According to DFT-r2SCAN, a neutral Ba vacancy (site 3 of 3) in Ba4SeTe3 (Pmmm) (32-atom cell) has an average outward relaxation of the first-neighbor shell around the defect of 0.097 Å and a max. displacement of host atoms of 0.259 Å.
At the DFT-r2SCAN level, V_Si× (site 4 of 4) in Ni3RuSi4Ti4 (Pm, monoclinic) (24-atom cell) shows an average outward relaxation of the first-neighbor shell around the defect of -0.072 Å and a max. displacement of host atoms of 0.223 Å.